DFT results

formula; system; method; C-H separation at the saddle point for the dissociating bond [angstrom]; imaginary frequency of the transition state (magnitude, rigid slab) [cm^-1]; transition-state net Bader charge of the adsorbate [e]; ZPE correction to E_a,fwd [eV]
dissociation of adsorbed CH2CCH(CH2)O into adsorbed CH2CH(O)CCH and H on Rh(100); -; rev-vdW-DF2; 1.54; 780; -0.82; -0.13
reaction cyclo[C(CH2CH3)CH2CH2CHCH]* → EtCpH* + H* on Al/Ru-terminated RuAl(110); EtCpH: 1-ethylcyclopentadiene; rev-vdW-DF2; 1.53; 628; -0.65; -0.11